Computed values

formula; space group; case; method; remark; result; observed
anti-La2O3-type Mg3N2; -; -; HSE06; -; min. optical phonon freq. at Γ (imag. as negative) 211.4 cm^-1; -
monoclinic Ba1 Cs1 Rb1 S4 Th1; P2/m; on the lattice of CsRbThPbS4; HSE06; -; computed direct band gap 3.006 eV; -
tetragonal Ba1 Cu1 In3; I-4m2; -; MACE-MPA-0 (machine-learned potential); -; min. optical phonon freq. at Γ (imag. as negative) -38.35 cm^-1; -
tetragonal Cu1 In3 P2 Se2; P-4m2; -; PBEsol; -; "G_VRH 26.54 GPa; Hill-averaged Young's modulus 70.02 GPa; C11 108.0 GPa; C12 33.75 GPa; C13 53.16 GPa; C33 85.53 GPa"; -
monoclinic Al2 As3 Ga2 N1; Cm; -; HSE06; -; atomic volume 19 Å³ per atom; -
hexagonal Ca1 Cl1 N1 Sr1; P-6m2; -; r2SCAN; without LO-TO splitting; highest-frequency Γ mode without LO–TO splitting 489 cm^-1; -
beta-cristobalite SiO2; I-42d; +4.5% shear strain between [110] and [001]; DD-r2SCANH; -; computed band gap 10.5 eV; unstrained SiO2 (phase not stated): band gap 9.0 eV (300 K)
trigonal Al5 In1 Sb6; P3m1; -; r2SCAN; -; atomic volume 30 Å³ per atom; -
tetragonal Ca1 Cs1 P1; P4/nmm; at 8 GPa; PBEsol; doubtful; "mean electronic dielectric constant ε_∞ 6.827; zero-frequency electronic refractive index (directional average) 2.613"; -
rhombohedral F2 Hf1 Te1; R3m; -; HSE06; -; computed direct band gap 2.284 eV; -
tetragonal Al2 Au2 Cu1 Hf2 Zn1; P-4m2; -; PBEsol; without LO-TO splitting; highest-frequency Γ mode without LO–TO splitting 251 cm^-1; -
rhombohedral P1 Pt4 Si1; R-3m; on the lattice of Rh4SiP; r2SCAN; -; "average distance from each atom to its closest neighbor 2.388 Å; average distance from the Pt site to the atoms in its nearest-neighbour shell 2.554 Å"; -
tetragonal Br4 Rb2 Se1; I4/mmm; -; HLE17; -; computed band gap 2.2 eV; -
tetragonal Ag1 Al3 As2 Se2; P-4m2; -; PBEsol; -; electron effective mass m* 0.12 m_e; -
tetragonal Ag1 Cu1 Hf1; I4mm; -; PBEsol; -; K_0 144 GPa; -
trigonal Mo1 O6 Rb1 S1; P312; -; PBEsol; doubtful; "C44 13.59 GPa; Hill-averaged Poisson ratio 0.325; isotropic aggregate V_P 5.121 km s⁻¹; S-wave velocity of the polycrystalline material 2.609 km s⁻¹; elastic Debye temperature θ_D 356.2 K"; -
orthorhombic Nb1 Ta2 W3; Cmmm; -; MACE-MPA-0 (machine-learned potential); -; "G_VRH 93.60 GPa; Hill-averaged Young's modulus 253.7 GPa; Hill-averaged Poisson ratio 0.355; isotropic aggregate V_P 5.046 km s⁻¹; S-wave velocity of the polycrystalline material 2.390 km s⁻¹; elastic Debye temperature θ_D 311.4 K"; -
trigonal C1 Ge4 Si1; P3m1; -; LDA; -; elastic Debye temperature θ_D 443.9 K; -
PbO2; I41/amd; -; r2SCAN; -; "ρ 8.219 g/cm³; average distance from each atom to its closest neighbor 2.177 Å; a-axis lattice constant 4.236 Å; length of lattice vector c 10.77 Å; average distance from the Pb site to its 6 nearest neighbors 2.179 Å"; PbO2 (β, P42/mnm): density 9.33 g/cm³
Sr4CaTe5; I4/mmm; -; PBEsol; -; computed direct band gap 1.579 eV; -
tetragonal Ru2 Sc3 Zn1; P4/mmm; -; revTPSS; -; density of electronic states g(E) within roughly 0.2 eV on either side of the Fermi level 0.635 states/eV per atom; -
Mn3B4; Immm; -; WC; doubtful: it includes the strain energy of another functional's geometry; E_form -0.4 eV/atom; formation enthalpy -236.4 kJ/mol (orthorhombic, 298 K)
monoclinic Ba1 S3 Si1; C2/m; -; PBEsol; -; atomic volume 24 Å³ per atom; -
orthorhombic LaGaO3; Pnma; +1.5% biaxial strain in the (001) plane; r2SCAN; -; "min. optical phonon freq. at Γ (imag. as negative) 77.36 cm^-1; mean electronic dielectric constant ε_∞ 4.630; zero-frequency electronic refractive index (directional average) 2.152"; -